Computed values

formula, space group, system, theory, remark, magnetic moment per atom [μ_B/atom]
Co₂CuAl₂, I4/mmm, -, vdW-DF2, -, 0.48
Rh₂Co₃Ru, P1̄, -, DFT-r2SCAN, -, 1.28
Ir₈Rh₂Co, C2/m, "(001) surface, t_film = 11.6 Å", HISS, -, 0.52
ZrCoCu₂, I4/mmm, "(100) surface, t_film = 5.4 Å", DFT-r2SCAN, -, 0.19
CrAlSe₃, Cmc2₁, -, DFT (LDA), -, 0.60
Ba₂TbSbO₆, Fm3̄m, -, TASK, -, 0.60
RhCo₂, P4/nmm, "(001) surface, t_film = 10.4 Å", DFT-PBEsol, -, 1.37
MgMnAu₂, P4/mmm, -, BLYP, -, 1.00
MgMnCu₂S₄, I4̄2m, "(100) surface, t_film = 10.6 Å", DFT-HSE06, -, 0.50
Ir₅Co, P6̄2m, "(101̄0) surface, t_film = 8.1 Å", DFT-PBEsol, not the ground state, 0.27
V₂NiPt₃Si₆, Fmm2, -, DFT-PBEsol, -, 0.12
Fe16InGa, C2/m, -, DFT-HSE06, -, 2.45
MnAlGe, Pnma, "(100) surface, 9.3 Å film", DFT-r2SCAN, -, 0.95
UPdGa, P-62m, "(10-10) surface, 11.7 Å film", DFT (LDA), -, 0.77
Hf3Mn2Ir, P4/mmm, "(110) surface, 8.9 Å film", DFT-PBEsol, -, 0.45
CoPt₂Ni₃, Cm, "(010) surface, t_film = 7.9 Å", DFT (LDA), -, 0.81